formula  symmetry  system  functional  bulk modulus [GPa]
Ba2SrB2O6  R-3m, No. 166  -  DFT (LDA)  91
ScAlB4  P6/mmm, No. 191  (1+1) SL  PET-OMat-S (machine-learned potential)  191
CaPd2Au4  I4/mmm, No. 139  -  DFT (PBEsol)  136
Au3Cu2Ag  C2/m, No. 12  -  DFT (PBEsol)  161
Sr3NF3  Pm-3m, No. 221  -  PET-OMAD-S (machine-learned potential)  66
LaPdBi2  P4/nmm, No. 129  -  hybrid DFT (HSE06)  62
CdHg3ZnTe5  R3m, No. 160  -  PET-OMat-S (machine-learned potential)  33
Ti4Pt4Si3Ge  P-43m, No. 215  -  DFT (LDA)  186